r²SCAN with half a core hole predicts that an O atom (neighbours Zn at 1.97 Å (which has 4 O), In at 2.11 Å (4 O), In at 2.17 Å (6 O); 2.33 Å from the defect) at an O vacancy (charge +2; the missing O was bonded to 3 In and 1 Zn; nearest metals In at 2.1 Å, In at 2.2 Å, Zn at 2.3 Å, In at 2.7 Å and Zn at 3.2 Å) in amorphous In-Zn oxide (In:Zn = 2:1) (remark: such values missed their lab check; a learned potential made the glass; includes a lasting rearrangement of the glass) has an O K-edge XAS onset shift vs. the same atom in the defect-free structure of -0.33 eV and an O K-edge XAS centroid shift vs. the same atom in the defect-free structure of -0.88 eV.
LAK with a full core hole on r²SCAN geometries predicts that an O atom (neighbours Ga at 1.87 Å (which has 4 O), Ga at 1.91 Å (4 O), In at 2.33 Å (6 O), In at 2.37 Å (7 O); 3.96 Å from the defect) at an O vacancy (charge 0; the missing O was bonded to 3 In and 1 Ga; nearest metals In at 2.0 Å, In at 2.1 Å, In at 2.1 Å, Ga at 2.3 Å and Ga at 4.0 Å) in amorphous In-Ga oxide (In:Ga = 2:1) (remark: such values missed their lab check; a learned potential made the glass; it may ionize in a larger cell) has an O K-edge XAS onset shift vs. the same atom in the defect-free structure of 0.46 eV and an O K-edge XAS centroid shift vs. the same atom in the defect-free structure of 0.17 eV.
r²SCAN with half a core hole gives an O atom (neighbours Ga at 1.76 Å (which has 4 O), Ga at 1.77 Å (4 O); 3.58 Å from the defect) at an O vacancy (charge +2; the missing O was bonded to 3 Ga and 1 Zn; nearest metals Ga at 2.4 Å, Ga at 2.4 Å, Ga at 2.5 Å, Zn at 2.7 Å and Zn at 3.0 Å) in a-Ga-Zn-O (cation ratio Ga:Zn = 2:1) (remark: such values missed their lab check; a learned potential made the glass; includes a lasting rearrangement of the glass) an O K-edge XAS onset shift vs. the same atom in the defect-free structure of -1.29 eV and an O K-edge XAS centroid shift vs. the same atom in the defect-free structure of -0.52 eV.